B3N2P (I-4m2), under biaxial strain of +0.75% in the (110) plane / r²SCAN (remark: doubtful) / direction-averaged lattice contribution to the thermal conductivity at 300 K: 155.9 W m-1 K-1 / κ_ph(300 K) perpendicular to the c axis: 176.2 W m-1 K-1 / average κ_L at 300 K (isotopically pure): 171.2 W m-1 K-1
ordered Sn0.5Si0.5O2 (Cmmm), +1.5% shear deformation between [001] and [010] / PET-OMat-S (machine-learned potential) / direction-averaged lattice contribution to the thermal conductivity at 300 K: 22.96 W m-1 K-1 / average κ_L at 300 K (isotopically pure): 23.75 W m-1 K-1